TeSeO (P21/m)
functional: r2SCAN + SOC
undoped Seebeck coefficient at 900 K in the density-of-states scattering model: -704 uV/K

orthorhombic RuB₂, CB electrons
functional: HSE06 + SOC
Seebeck coefficient at 300 K and a carrier concentration of 1e+18 cm⁻³: 1 uV/K
Seebeck coefficient at 300 K and a carrier concentration of 1e+19 cm⁻³: 1 uV/K
Seebeck coefficient at 300 K and a carrier concentration of 1e+20 cm⁻³: 1 uV/K
Seebeck coefficient at 300 K and a carrier concentration of 1e+21 cm⁻³: 1 uV/K

barium cobalt fluoride (Ba₂CoF₆) (Cmce, no. 64)
functional: r2SCAN+U
one-dimensional r.m.s. amplitude of vibration of barium atoms at 298 K: 0.094 Å
one-dimensional r.m.s. amplitude of vibration of cobalt atoms at 298 K: 0.090 Å
one-dimensional r.m.s. amplitude of vibration of fluorine atoms at 298 K: 0.118 Å

fluorite-type HgF₂
functional: DFT-r2SCAN
lattice vibrational free energy at 50 K: 33 meV/atom
lattice vibrational free energy at 100 K: 29 meV/atom
lattice vibrational free energy at 200 K: 9 meV/atom
lattice vibrational free energy at 298 K: -21 meV/atom
lattice vibrational free energy at 600 K: -155 meV/atom
lattice vibrational free energy at 1000 K: -392 meV/atom

BaRu(AsO4)2 (P-3)
functional: DFT-r2SCAN
upper limit of the phonon spectrum: 898 cm⁻¹
phonon band centre: 378 cm⁻¹
Debye characteristic temperature from the first moment of the phonon spectrum: 726 K
maximum phonon gap width Δω_max: 155 cm⁻¹
zero-point vibrational energy (ZPVE): 70.4 meV/atom
constant-volume specific heat capacity at 298 K: 0.429 J/(g K)

langasite-type La₃Zn₃SbSi₂O₁₄
functional: DFT-r2SCAN
remark: has imaginary modes; without LO-TO splitting
top zone-centre optical mode: 938 cm⁻¹

sodium copper oxide (NaCuO) (I4/mmm, no. 139)
functional: DFT-r2SCAN
lattice vibrational free energy at 50 K: 50 meV/atom
lattice vibrational free energy at 100 K: 47 meV/atom
lattice vibrational free energy at 200 K: 33 meV/atom
lattice vibrational free energy at 298 K: 11 meV/atom
lattice vibrational free energy at 600 K: -98 meV/atom
lattice vibrational free energy at 1000 K: -300 meV/atom

calcium ruthenium fluoride (CaRuF₆) (R3̄, no. 148)
functional: DFT-r2SCAN
remark: without LO-TO splitting
top zone-centre optical mode: 627 cm⁻¹

BaSrCaSeO₆ (F4̄3m, no. 216), CB electrons
functional: HSE06 + SOC
Seebeck coefficient at 900 K and a carrier concentration of 1e+18 cm⁻³: -563 uV/K
Seebeck coefficient at 900 K and a carrier concentration of 1e+19 cm⁻³: -367 uV/K
Seebeck coefficient at 900 K and a carrier concentration of 1e+20 cm⁻³: -188 uV/K
Seebeck coefficient at 900 K and a carrier concentration of 1e+21 cm⁻³: -102 uV/K

NiPtF6 (R-3)
functional: r2SCAN+U
Ni c-axis RMS displacement at 298 K: 0.079 Å
u_rms of Ni perpendicular to c at 298 K: 0.084 Å
Pt c-axis RMS displacement at 298 K: 0.071 Å
u_rms of Pt perpendicular to c at 298 K: 0.075 Å
F c-axis RMS displacement at 298 K: 0.110 Å
u_rms of F perpendicular to c at 298 K: 0.103 Å

CaNiIn4 (Cmcm)
functional: DFT-r2SCAN
resistivity at 300 K with current parallel to a: 9.6 uOhm cm
b-axis resistivity at 300 K: 21 uOhm cm
resistivity parallel to c at 300 K: 15 uOhm cm

AuInSe2 (I-42m)
functional: r2SCAN + SOC
electrical conductivity per relaxation time σ/τ of the undoped material at 900 K: 0.00019 ×10¹⁸ per Ω m s

lithium cerium antimonide (Li₃CeSb₂) (P3̄m1, no. 164), temp. 600 K
functional: DFT-r2SCAN
ω at 50% κ_ph accumulation (100 nm grains): 51 cm⁻¹
ω at 90% κ_ph accumulation (100 nm grains): 95 cm⁻¹

gallium vanadium oxide (Ga₂V₃O₈) (C2/c, no. 15)
functional: r2SCAN+U
volume per atom: 10.8 Å3/atom

barium gallium oxide (BaGa₄O₇) (C2/c, no. 15), CB electrons
functional: HSE06 + SOC
Seebeck coefficient at 600 K and a carrier concentration of 1e+18 cm⁻³: -459 uV/K
Seebeck coefficient at 600 K and a carrier concentration of 1e+19 cm⁻³: -265 uV/K
Seebeck coefficient at 600 K and a carrier concentration of 1e+20 cm⁻³: -101 uV/K

LuSBr (Pmmn, no. 59), holes
functional: HSE06 + SOC
Seebeck coefficient at 900 K and a carrier concentration of 1e+18 cm⁻³: 667 uV/K
Seebeck coefficient at 900 K and a carrier concentration of 1e+19 cm⁻³: 470 uV/K
Seebeck coefficient at 900 K and a carrier concentration of 1e+20 cm⁻³: 280 uV/K
Seebeck coefficient at 900 K and a carrier concentration of 1e+21 cm⁻³: 132 uV/K